- O₂ adsorbed on the MeCp-precovered Ir(211) surface (1.6 MeCp/nm²), slab area 1.82 × 10⁻¹⁴ cm² per cell: rev-vdW-DF2 (remark: an adsorbed state may be short-lived) shortest bond from adsorbate O to surface Ir 1.92 Å, O-O bond length within the adsorbate 1.49 Å